{"compound": "ZrB12/AlGaN2(10-10) Schottky junction", "method": "r2SCAN meta-GGA", "interfacial energy per unit area (γ_int) [J/m^2]": 1.82}